Relaxed structures from a DFT study of Mn substituting for Al at the coincidence interface of Al-terminated θ-CuAl2(001) with Ta-terminated WC-type TaN(0001)

They can include metastable forms and reference structures, such as a clean host or a free molecule. Learned potentials proposed many of the starting structures, and made any amorphous part.

A periodic cell (Al61Cu31MnN45Ta60, net moment 3.4 μB), relaxed in r2SCAN with the first 48 atoms held:
198
Lattice="6.0007 6.0007 0 -12.0015 6.0007 0 -0.9272 -0.064 23.9931" pbc="T T T"
Cu -1.676 2.666 0.045
Cu 0.016 4.354 0.049
Al -8.408 5.082 0.227
Al -3.831 6.52 0.214
Al -1 6.489 0.239
Al 1.745 6.916 0.224
Al -7.107 9.763 0.186
Al -3.812 3.678 0.258
Al -6.543 7.135 0.324
Al -4.467 9.224 0.326
Al 0.644 2.031 0.43
Al 2.367 4.183 0.426
Al 4.484 6.301 0.42
Al -0.233 8.9 1.346
N -9.531 5.256 20.32
N -7.523 7.259 20.347
N -5.535 9.249 20.348
N -1.137 2.862 20.418
N -3.934 3.651 20.368
N -6.737 4.447 20.389
N 0.883 4.844 20.41
N -1.928 5.659 20.368
N -12.331 6.046 20.366
N -4.745 6.469 20.356
N 2.879 6.842 20.411
N 0.071 7.654 20.395
N -10.321 8.055 20.365
N -2.721 8.462 20.39
N -8.333 10.058 20.376
Ta -4.314 2.047 21.843
Ta -5.137 4.861 21.806
Ta -7.973 5.676 21.791
Ta -0.339 6.023 21.839
Ta -10.721 6.429 21.774
Ta -3.154 6.846 21.805
Ta -8.712 8.436 21.81
Ta -3.969 9.682 21.793
Ta -6.727 10.421 21.815
Ta -1.525 1.22 21.89
Ta 0.488 3.234 21.888
Ta -2.366 4.076 21.852
Ta 2.478 5.23 21.939
Ta -5.948 7.657 21.87
Ta -1.124 8.832 21.93
Cu -6.841 4.748 23.86
Cu -3.059 8.53 23.858
Cu -11.805 5.641 23.961
Cu -9.945 7.494 23.956
Cu -5.755 10.874 1.936
Cu -2.838 2.024 1.96
Cu 0.641 5.502 2.014
Cu -8.195 8.454 1.953
Cu -5.316 5.329 2.064
Cu -2.56 8.085 2.099
Al -1.297 3.979 2.465
Al -9.651 6.364 2.522
Al -0.538 1.196 2.982
Al 1.515 3.24 3.065
Al -4.556 3.208 3.348
Al -7.671 4.441 3.272
Al -3.276 6.096 3.343
Al -6.379 7.298 3.276
Al -4.448 9.225 3.302
Al -7.648 10.375 3.307
Al 2.524 6.195 3.386
Al -0.478 7.264 3.412
Cu -2.417 2.326 4.302
Cu -8.504 8.15 4.287
Cu -5.429 11.322 4.259
Cu 0.463 5.208 4.426
Cu -5.49 5.287 4.451
Cu -2.467 8.273 4.499
Al -3.368 4.348 5.439
Al -6.466 9.252 5.414
Al 4.492 6.297 5.532
Al -10.527 7.314 5.461
Al -6.412 3.232 5.588
Al -0.392 3.23 5.645
Al 2.56 4.285 5.57
Al 1.462 7.28 5.627
Al -7.528 6.127 5.664
Al -4.478 7.36 5.689
Al -3.482 10.25 5.743
Al -1.526 6.233 5.756
Cu -2.488 2.381 6.7
Cu -8.452 8.21 6.68
Cu -5.512 11.364 6.663
Cu -5.273 5.284 6.833
Cu 0.559 5.25 6.915
Cu -2.381 8.316 6.97
Cu -5.204 8.999 7.492
Al 1.554 3.154 7.897
Al -7.539 10.246 7.884
Al -5.005 2.655 8.01
Al -7.309 4.347 7.958
Al -9.427 6.219 7.958
Al 2.614 6.204 7.956
Al -0.547 1.215 8.094
Al -2.99 4.644 8.061
Al -6.525 7.063 8.267
Al -0.956 6.637 8.411
Cu -0.682 3.834 8.568
Mn -3.766 7.093 8.604
Cu -3.415 9.748 8.914
Cu -2.677 2.325 9.001
Cu -5.454 11.098 8.998
Cu -8.558 8.281 9.098
Cu -5.239 4.925 9.175
Al -5.461 9.237 10.73
Al 1.662 2.057 10.795
Al -1.187 2.863 10.843
Al -3.937 3.58 10.815
Al -6.917 4.405 10.819
Al 0.745 4.829 10.756
Al -2.005 5.652 10.786
Al 2.778 6.85 10.819
Al -0.002 7.648 10.821
Al -8.326 10.055 10.781
Al -0.377 0.129 10.904
Al -9.608 5.292 10.853
Al -4.791 6.502 10.912
Al -7.505 7.189 10.895
Al -2.75 8.389 10.851
Ta -1.553 1.248 13.122
Ta -4.361 2.036 13.11
Ta 0.461 3.242 13.094
Ta -2.35 4.055 13.101
Ta -5.149 4.834 13.128
Ta 2.454 5.24 13.087
Ta -7.939 5.643 13.108
Ta -0.348 6.037 13.119
Ta -10.729 6.449 13.121
Ta -3.139 6.838 13.143
Ta -5.943 7.664 13.111
Ta -8.737 8.453 13.139
Ta -1.145 8.832 13.114
Ta -3.938 9.643 13.136
Ta -6.73 10.444 13.102
N -1.149 2.856 14.58
N -3.952 3.65 14.581
N -6.751 4.449 14.585
N 0.857 4.85 14.573
N -9.545 5.259 14.584
N -1.944 5.653 14.593
N -12.349 6.057 14.578
N -4.752 6.452 14.587
N 2.847 6.85 14.581
N -7.544 7.256 14.584
N 0.048 7.648 14.589
N -10.348 8.065 14.585
N -2.744 8.451 14.593
N -5.547 9.262 14.587
N -8.351 10.065 14.577
Ta -1.542 1.251 16.028
Ta -4.341 2.047 16.029
Ta 0.459 3.252 16.025
Ta -2.34 4.047 16.027
Ta -5.14 4.847 16.024
Ta 2.46 5.252 16.026
Ta -7.939 5.651 16.02
Ta -0.338 6.047 16.031
Ta -10.742 6.455 16.019
Ta -3.139 6.848 16.03
Ta -5.939 7.651 16.021
Ta -8.74 8.455 16.021
Ta -1.138 8.847 16.031
Ta -3.939 9.652 16.021
Ta -6.742 10.456 16.018
N -1.139 2.853 17.489
N -3.938 3.648 17.483
N -6.739 4.448 17.479
N 0.863 4.852 17.491
N -9.539 5.254 17.466
N -1.936 5.65 17.485
N -12.346 6.058 17.474
N -4.74 6.453 17.477
N 2.861 6.852 17.491
N -7.538 7.255 17.47
N 0.063 7.651 17.489
N -10.343 8.061 17.475
N -2.734 8.452 17.481
N -5.54 9.255 17.47
N -8.343 10.06 17.477
Ta -4.333 2.046 18.945
Ta -2.332 4.049 18.941
Ta -5.133 4.848 18.929
Ta -7.931 5.649 18.914
Ta -0.329 6.05 18.945
Ta -10.736 6.454 18.912
Ta -3.13 6.851 18.93
Ta -5.932 7.652 18.923
Ta -8.733 8.454 18.923
Ta -3.93 9.65 18.916
Ta -6.735 10.453 18.923
Ta -1.534 1.252 18.953
Ta 0.466 3.252 18.952
Ta 2.468 5.251 18.955
Ta -1.13 8.849 18.952

A periodic cell (Al61Cu31MnN45Ta60, net moment 3.8 μB), relaxed in r2SCAN with the first 48 atoms held:
198
Lattice="6.0007 6.0007 0 -12.0015 6.0007 0 -0.9272 -0.064 23.9931" pbc="T T T"
Cu -1.676 2.666 0.045
Cu 0.016 4.354 0.049
Al -8.408 5.082 0.227
Al -3.831 6.52 0.214
Al -1 6.489 0.239
Al 1.745 6.916 0.224
Al -7.107 9.763 0.186
Al -3.812 3.678 0.258
Al -6.543 7.135 0.324
Al -4.467 9.224 0.326
Al 0.644 2.031 0.43
Al 2.367 4.183 0.426
Al 4.484 6.301 0.42
Al -0.233 8.9 1.346
N -9.531 5.256 20.32
N -7.523 7.259 20.347
N -5.535 9.249 20.348
N -1.137 2.862 20.418
N -3.934 3.651 20.368
N -6.737 4.447 20.389
N 0.883 4.844 20.41
N -1.928 5.659 20.368
N -12.331 6.046 20.366
N -4.745 6.469 20.356
N 2.879 6.842 20.411
N 0.071 7.654 20.395
N -10.321 8.055 20.365
N -2.721 8.462 20.39
N -8.333 10.058 20.376
Ta -4.314 2.047 21.843
Ta -5.137 4.861 21.806
Ta -7.973 5.676 21.791
Ta -0.339 6.023 21.839
Ta -10.721 6.429 21.774
Ta -3.154 6.846 21.805
Ta -8.712 8.436 21.81
Ta -3.969 9.682 21.793
Ta -6.727 10.421 21.815
Ta -1.525 1.22 21.89
Ta 0.488 3.234 21.888
Ta -2.366 4.076 21.852
Ta 2.478 5.23 21.939
Ta -5.948 7.657 21.87
Ta -1.124 8.832 21.93
Cu -6.841 4.748 23.86
Cu -3.059 8.53 23.858
Cu -11.805 5.641 23.961
Cu -9.945 7.494 23.956
Cu -8.222 8.419 1.946
Cu -2.845 1.997 1.964
Cu 0.58 5.522 1.998
Cu -5.765 10.877 1.961
Cu -5.369 5.306 2.061
Cu -2.641 8.054 2.098
Al -1.385 3.993 2.463
Al -9.69 6.303 2.547
Al -0.579 1.16 3
Al 1.439 3.199 2.968
Al -4.595 3.167 3.34
Al -7.765 4.306 3.284
Al -3.316 5.968 3.318
Al -6.505 7.209 3.291
Al -4.556 9.166 3.334
Al -7.716 10.342 3.263
Al 2.449 6.162 3.377
Al -0.557 7.263 3.433
Cu -2.506 2.246 4.329
Cu -8.668 8.045 4.257
Cu -5.525 11.243 4.333
Cu 0.366 5.122 4.376
Cu -5.592 5.194 4.422
Cu -2.62 8.139 4.51
Al 2.403 4.118 5.432
Al -6.639 9.197 5.38
Al -3.528 4.224 5.504
Al 4.381 6.171 5.5
Al -7.708 5.99 5.591
Al -10.665 7.197 5.572
Al 1.323 7.228 5.609
Al -4.71 7.27 5.591
Al -0.528 3.163 5.663
Al -1.616 6.074 5.685
Al -0.646 9.153 5.662
Al -3.571 10.101 5.888
Cu -2.607 2.192 6.708
Cu -8.558 8.077 6.678
Cu -5.553 5.163 6.795
Cu 0.491 5.176 6.838
Cu -5.677 11.153 6.781
Cu -2.62 7.996 6.975
Al 3.875 4.452 7.674
Cu -6.22 8.798 7.747
Al -4.863 2.933 7.82
Al 1.364 3.034 7.908
Al -2.926 5.001 7.96
Al -0.709 1.167 8.132
Al -9.815 6.212 8.122
Mn -7.408 3.774 8.313
Al 2.134 6.42 8.25
Al -7.052 6.512 8.274
Al -0.778 6.845 8.303
Al -4.423 7.255 8.396
Cu -0.699 4.167 8.734
Cu -3.969 9.716 8.673
Cu -2.663 2.576 8.997
Cu -5.171 4.989 9.147
Cu -8.567 8.334 9.065
Cu -6.186 10.845 9.115
Al 3.74 4.146 10.742
Al -2.717 8.495 10.743
Al 0.861 4.892 10.759
Al -9.592 5.226 10.796
Al -1.837 5.668 10.765
Al 2.823 6.964 10.836
Al 0.04 7.689 10.825
Al -10.293 8.095 10.799
Al -5.463 9.177 10.788
Al -0.335 0.273 10.927
Al -1.129 2.927 10.856
Al -3.916 3.665 10.856
Al -6.802 4.495 10.867
Al -4.687 6.503 10.925
Al -7.506 7.222 10.908
Ta -1.531 1.278 13.137
Ta -4.338 2.069 13.117
Ta 0.497 3.263 13.104
Ta -2.314 4.078 13.115
Ta -5.117 4.864 13.145
Ta 2.49 5.27 13.08
Ta -7.923 5.659 13.106
Ta -0.307 6.06 13.118
Ta -10.695 6.465 13.109
Ta -3.095 6.867 13.108
Ta -5.915 7.671 13.107
Ta -8.707 8.476 13.132
Ta -1.122 8.86 13.127
Ta -3.911 9.658 13.121
Ta -6.701 10.468 13.108
N -1.124 2.877 14.589
N -3.928 3.669 14.59
N -6.729 4.468 14.591
N 0.884 4.866 14.576
N -9.528 5.271 14.582
N -1.92 5.677 14.589
N -12.324 6.075 14.577
N -4.72 6.474 14.585
N 2.868 6.871 14.586
N -7.524 7.272 14.58
N 0.069 7.67 14.593
N -10.322 8.079 14.582
N -2.723 8.466 14.589
N -5.527 9.274 14.58
N -8.323 10.081 14.577
Ta -1.524 1.266 16.032
Ta -4.324 2.061 16.033
Ta 0.478 3.266 16.028
Ta -2.322 4.063 16.03
Ta -5.122 4.862 16.028
Ta 2.478 5.265 16.026
Ta -7.923 5.664 16.019
Ta -0.32 6.062 16.031
Ta -10.725 6.467 16.017
Ta -3.121 6.862 16.026
Ta -5.922 7.664 16.02
Ta -8.722 8.467 16.02
Ta -1.122 8.861 16.032
Ta -3.923 9.663 16.018
Ta -6.724 10.468 16.017
N -1.127 2.863 17.491
N -3.926 3.659 17.486
N -6.728 4.458 17.48
N 0.876 4.861 17.491
N -9.528 5.263 17.464
N -1.924 5.661 17.485
N -12.333 6.066 17.474
N -4.727 6.463 17.476
N 2.874 6.861 17.492
N -7.527 7.264 17.469
N 0.074 7.66 17.491
N -10.331 8.069 17.474
N -2.723 8.461 17.48
N -5.528 9.263 17.468
N -8.331 10.069 17.477
Ta -4.326 2.051 18.947
Ta -2.325 4.054 18.942
Ta -5.127 4.853 18.93
Ta -7.925 5.653 18.914
Ta -0.322 6.055 18.946
Ta -10.729 6.459 18.912
Ta -3.124 6.856 18.929
Ta -5.926 7.656 18.922
Ta -8.727 8.459 18.922
Ta -3.924 9.655 18.914
Ta -6.729 10.457 18.923
Ta -1.527 1.257 18.954
Ta 0.473 3.256 18.953
Ta 2.474 5.256 18.955
Ta -1.125 8.854 18.952

A periodic cell (Al62Cu31N45Ta60), relaxed in r2SCAN with the first 48 atoms held:
198
Lattice="6.0007 6.0007 0 -12.0015 6.0007 0 -0.9272 -0.064 23.9931" pbc="T T T"
Cu -1.676 2.666 0.045
Cu 0.016 4.354 0.049
Al -8.408 5.082 0.227
Al -3.831 6.52 0.214
Al -1 6.489 0.239
Al 1.745 6.916 0.224
Al -7.107 9.763 0.186
Al -3.812 3.678 0.258
Al -6.543 7.135 0.324
Al -4.467 9.224 0.326
Al 0.644 2.031 0.43
Al 2.367 4.183 0.426
Al 4.484 6.301 0.42
Al -0.233 8.9 1.346
N -9.531 5.256 20.32
N -7.523 7.259 20.347
N -5.535 9.249 20.348
N -1.137 2.862 20.418
N -3.934 3.651 20.368
N -6.737 4.447 20.389
N 0.883 4.844 20.41
N -1.928 5.659 20.368
N -12.331 6.046 20.366
N -4.745 6.469 20.356
N 2.879 6.842 20.411
N 0.071 7.654 20.395
N -10.321 8.055 20.365
N -2.721 8.462 20.39
N -8.333 10.058 20.376
Ta -4.314 2.047 21.843
Ta -5.137 4.861 21.806
Ta -7.973 5.676 21.791
Ta -0.339 6.023 21.839
Ta -10.721 6.429 21.774
Ta -3.154 6.846 21.805
Ta -8.712 8.436 21.81
Ta -3.969 9.682 21.793
Ta -6.727 10.421 21.815
Ta -1.525 1.22 21.89
Ta 0.488 3.234 21.888
Ta -2.366 4.076 21.852
Ta 2.478 5.23 21.939
Ta -5.948 7.657 21.87
Ta -1.124 8.832 21.93
Cu -6.841 4.748 23.86
Cu -3.059 8.53 23.858
Cu -11.805 5.641 23.961
Cu -9.945 7.494 23.956
Cu -8.219 8.463 1.944
Cu -5.782 10.896 1.932
Cu -2.855 2.031 1.961
Cu 0.615 5.518 2.012
Cu -5.347 5.346 2.057
Cu -2.59 8.098 2.098
Al -1.349 4.011 2.445
Al -9.679 6.367 2.522
Al -0.571 1.219 2.987
Al 1.466 3.249 3.048
Al -4.579 3.221 3.346
Al -7.708 4.424 3.26
Al -3.276 6.065 3.316
Al -6.434 7.301 3.269
Al -4.489 9.242 3.282
Al -7.696 10.396 3.278
Al 2.479 6.213 3.395
Al -0.507 7.284 3.422
Cu -2.465 2.331 4.313
Cu -8.57 8.152 4.266
Cu -5.482 11.329 4.255
Cu 0.414 5.21 4.417
Cu -5.539 5.289 4.431
Cu -2.521 8.259 4.502
Al -6.552 9.272 5.387
Al -3.423 4.353 5.451
Al 4.437 6.296 5.531
Al -10.593 7.319 5.458
Al -6.482 3.234 5.588
Al -0.446 3.235 5.639
Al 2.505 4.284 5.554
Al -7.62 6.119 5.627
Al 1.406 7.289 5.636
Al -4.59 7.385 5.572
Al -1.562 6.227 5.749
Al -3.546 10.245 5.73
Cu -2.537 2.371 6.705
Cu -8.534 8.213 6.662
Cu -5.576 11.361 6.661
Cu -5.365 5.284 6.798
Cu 0.515 5.256 6.9
Cu -2.461 8.293 6.981
Cu -5.285 8.994 7.436
Al 1.487 3.161 7.892
Al -7.626 10.254 7.856
Al -5.016 2.728 7.986
Al -7.372 4.342 7.977
Al -2.997 4.672 8.039
Al -9.52 6.224 7.958
Al 2.534 6.23 7.986
Al -0.589 1.223 8.099
Al -6.712 7.075 8.155
Al -0.968 6.664 8.401
Al -3.975 7.165 8.496
Cu -0.714 3.911 8.618
Cu -3.495 9.706 8.921
Cu -2.698 2.356 9.008
Cu -5.537 11.049 8.994
Cu -5.255 5.017 9.148
Cu -8.628 8.292 9.103
Al 1.65 2.052 10.813
Al -3.936 3.612 10.813
Al -6.891 4.41 10.825
Al 0.781 4.82 10.769
Al -9.6 5.297 10.836
Al -1.92 5.633 10.811
Al 2.783 6.857 10.821
Al 0.002 7.641 10.82
Al -5.483 9.268 10.786
Al -8.323 10.062 10.783
Al -0.375 0.131 10.911
Al -1.18 2.86 10.851
Al -4.751 6.511 10.939
Al -7.483 7.191 10.868
Al -2.73 8.38 10.867
Ta -1.545 1.247 13.128
Ta -4.351 2.043 13.11
Ta 0.473 3.238 13.103
Ta -2.335 4.052 13.11
Ta -5.136 4.839 13.137
Ta 2.466 5.24 13.092
Ta -7.93 5.644 13.101
Ta -0.329 6.036 13.128
Ta -10.722 6.444 13.121
Ta -3.124 6.837 13.139
Ta -5.933 7.661 13.111
Ta -8.728 8.451 13.138
Ta -1.132 8.837 13.12
Ta -3.925 9.644 13.142
Ta -6.728 10.445 13.115
N -1.141 2.856 14.586
N -3.943 3.651 14.586
N -6.743 4.451 14.588
N 0.868 4.848 14.579
N -9.537 5.257 14.585
N -1.932 5.653 14.596
N -12.342 6.057 14.584
N -4.742 6.455 14.591
N 2.854 6.851 14.584
N -7.535 7.256 14.583
N 0.057 7.65 14.593
N -10.339 8.062 14.587
N -2.733 8.451 14.594
N -5.54 9.262 14.588
N -8.344 10.061 14.582
Ta -1.536 1.251 16.032
Ta -4.334 2.047 16.031
Ta 0.466 3.251 16.029
Ta -2.333 4.047 16.03
Ta -5.133 4.847 16.027
Ta 2.466 5.251 16.029
Ta -7.932 5.651 16.02
Ta -0.331 6.047 16.034
Ta -10.736 6.454 16.021
Ta -3.131 6.848 16.032
Ta -5.932 7.651 16.023
Ta -8.734 8.454 16.023
Ta -1.131 8.847 16.033
Ta -3.932 9.651 16.023
Ta -6.736 10.455 16.022
N -1.135 2.853 17.492
N -3.934 3.649 17.485
N -6.734 4.448 17.48
N 0.868 4.851 17.493
N -9.535 5.254 17.466
N -1.931 5.651 17.487
N -12.341 6.057 17.476
N -4.735 6.453 17.478
N 2.866 6.852 17.493
N -7.534 7.255 17.47
N 0.067 7.651 17.491
N -10.339 8.06 17.476
N -2.729 8.452 17.482
N -5.536 9.255 17.471
N -8.339 10.059 17.479
Ta -4.33 2.046 18.947
Ta -2.329 4.049 18.942
Ta -5.131 4.848 18.93
Ta -7.928 5.649 18.915
Ta -0.326 6.05 18.947
Ta -10.733 6.454 18.913
Ta -3.128 6.851 18.931
Ta -5.93 7.652 18.924
Ta -8.731 8.454 18.924
Ta -3.927 9.65 18.916
Ta -6.732 10.453 18.925
Ta -1.531 1.252 18.954
Ta 0.469 3.252 18.953
Ta 2.47 5.251 18.956
Ta -1.128 8.849 18.953

A periodic cell (Al61Cu31MnN45Ta60, net moment 3.5 μB), relaxed in r2SCAN with the first 48 atoms held:
198
Lattice="6.0007 6.0007 0 -12.0015 6.0007 0 -0.9272 -0.064 23.9931" pbc="T T T"
Cu -1.676 2.666 0.045
Cu 0.016 4.354 0.049
Al -8.408 5.082 0.227
Al -3.831 6.52 0.214
Al -1 6.489 0.239
Al 1.745 6.916 0.224
Al -7.107 9.763 0.186
Al -3.812 3.678 0.258
Al -6.543 7.135 0.324
Al -4.467 9.224 0.326
Al 0.644 2.031 0.43
Al 2.367 4.183 0.426
Al 4.484 6.301 0.42
Al -0.233 8.9 1.346
N -9.531 5.256 20.32
N -7.523 7.259 20.347
N -5.535 9.249 20.348
N -1.137 2.862 20.418
N -3.934 3.651 20.368
N -6.737 4.447 20.389
N 0.883 4.844 20.41
N -1.928 5.659 20.368
N -12.331 6.046 20.366
N -4.745 6.469 20.356
N 2.879 6.842 20.411
N 0.071 7.654 20.395
N -10.321 8.055 20.365
N -2.721 8.462 20.39
N -8.333 10.058 20.376
Ta -4.314 2.047 21.843
Ta -5.137 4.861 21.806
Ta -7.973 5.676 21.791
Ta -0.339 6.023 21.839
Ta -10.721 6.429 21.774
Ta -3.154 6.846 21.805
Ta -8.712 8.436 21.81
Ta -3.969 9.682 21.793
Ta -6.727 10.421 21.815
Ta -1.525 1.22 21.89
Ta 0.488 3.234 21.888
Ta -2.366 4.076 21.852
Ta 2.478 5.23 21.939
Ta -5.948 7.657 21.87
Ta -1.124 8.832 21.93
Cu -6.841 4.748 23.86
Cu -3.059 8.53 23.858
Cu -11.805 5.641 23.961
Cu -9.945 7.494 23.956
Cu -8.222 8.47 1.949
Cu -5.783 10.906 1.934
Cu -2.856 2.041 1.96
Cu 0.622 5.521 2.012
Cu -5.356 5.352 2.06
Cu -2.591 8.112 2.097
Al -1.345 4.018 2.436
Al -9.677 6.376 2.522
Al -0.569 1.228 2.988
Al 1.472 3.257 3.05
Al -4.58 3.229 3.349
Al -7.698 4.442 3.262
Al -3.274 6.081 3.305
Al -6.431 7.314 3.273
Al -4.488 9.255 3.283
Al -7.687 10.399 3.288
Al 2.492 6.222 3.392
Al -0.503 7.287 3.416
Cu -2.458 2.345 4.313
Cu -8.563 8.167 4.28
Cu -5.477 11.342 4.26
Cu 0.431 5.224 4.416
Cu -5.522 5.304 4.435
Cu -2.512 8.277 4.494
Al -3.395 4.378 5.434
Al -6.541 9.28 5.404
Al 4.446 6.317 5.539
Al -10.591 7.335 5.466
Al -6.472 3.251 5.584
Al -0.444 3.255 5.637
Al 2.52 4.298 5.559
Al -7.602 6.138 5.634
Al 1.416 7.31 5.633
Al -4.576 7.399 5.574
Al -1.537 6.254 5.748
Al -3.533 10.27 5.722
Cu -2.538 2.392 6.713
Cu -8.533 8.224 6.674
Cu -5.567 11.375 6.668
Cu -5.341 5.29 6.803
Cu 0.537 5.268 6.89
Cu -2.458 8.318 6.964
Cu -5.251 9.005 7.444
Al 1.499 3.191 7.912
Al -7.61 10.262 7.87
Al -5.024 2.736 8.003
Al -7.366 4.354 7.971
Al -2.987 4.694 8.023
Al -9.506 6.234 7.965
Al 2.558 6.255 7.978
Al -0.586 1.25 8.108
Al -6.684 7.092 8.161
Al -0.946 6.688 8.384
Al -3.921 7.174 8.513
Cu -0.705 3.96 8.642
Cu -3.481 9.724 8.937
Cu -2.692 2.397 9.025
Cu -5.525 11.073 9
Cu -5.261 5.039 9.148
Cu -8.613 8.297 9.113
Mn -1.946 5.593 10.671
Al 1.64 2.074 10.81
Al -3.959 3.617 10.825
Al 3.673 4.074 10.78
Al -6.9 4.397 10.816
Al 0.732 4.841 10.776
Al -9.601 5.314 10.838
Al 2.779 6.862 10.822
Al -0.03 7.612 10.821
Al -5.48 9.265 10.777
Al -0.378 0.14 10.914
Al -1.173 2.87 10.87
Al -4.724 6.499 10.948
Al -7.464 7.179 10.864
Al -2.71 8.347 10.861
Ta -1.551 1.243 13.13
Ta -4.359 2.033 13.111
Ta 0.472 3.236 13.105
Ta -2.34 4.043 13.122
Ta -5.138 4.833 13.137
Ta 2.462 5.238 13.088
Ta -7.928 5.642 13.099
Ta -0.343 6.029 13.123
Ta -10.723 6.445 13.122
Ta -3.121 6.827 13.137
Ta -5.932 7.659 13.106
Ta -8.73 8.45 13.135
Ta -1.132 8.835 13.12
Ta -3.924 9.637 13.134
Ta -6.727 10.444 13.114
N -1.142 2.851 14.587
N -3.947 3.647 14.588
N -6.744 4.449 14.591
N 0.862 4.845 14.578
N -9.537 5.254 14.581
N -1.936 5.645 14.594
N -12.341 6.054 14.585
N -4.742 6.45 14.588
N 2.85 6.847 14.586
N -7.536 7.254 14.581
N 0.051 7.645 14.593
N -10.338 8.059 14.589
N -2.733 8.447 14.591
N -5.538 9.259 14.586
N -8.345 10.058 14.58
Ta -1.537 1.248 16.032
Ta -4.337 2.043 16.031
Ta 0.465 3.248 16.029
Ta -2.335 4.044 16.032
Ta -5.135 4.845 16.027
Ta 2.464 5.248 16.028
Ta -7.933 5.649 16.018
Ta -0.333 6.043 16.033
Ta -10.736 6.452 16.021
Ta -3.133 6.845 16.03
Ta -5.933 7.649 16.02
Ta -8.734 8.451 16.022
Ta -1.133 8.845 16.033
Ta -3.932 9.649 16.02
Ta -6.736 10.453 16.021
N -1.136 2.85 17.492
N -3.936 3.646 17.486
N -6.735 4.447 17.48
N 0.867 4.849 17.493
N -9.535 5.252 17.465
N -1.933 5.649 17.486
N -12.342 6.055 17.476
N -4.736 6.452 17.477
N 2.864 6.849 17.493
N -7.534 7.253 17.469
N 0.066 7.649 17.491
N -10.339 8.058 17.476
N -2.73 8.45 17.481
N -5.536 9.253 17.47
N -8.34 10.057 17.479
Ta -4.331 2.045 18.947
Ta -2.33 4.048 18.943
Ta -5.132 4.847 18.93
Ta -7.929 5.648 18.914
Ta -0.327 6.049 18.947
Ta -10.733 6.453 18.913
Ta -3.128 6.85 18.93
Ta -5.93 7.651 18.923
Ta -8.731 8.453 18.923
Ta -3.928 9.649 18.916
Ta -6.733 10.452 18.924
Ta -1.532 1.251 18.954
Ta 0.468 3.25 18.953
Ta 2.47 5.25 18.956
Ta -1.129 8.848 18.953
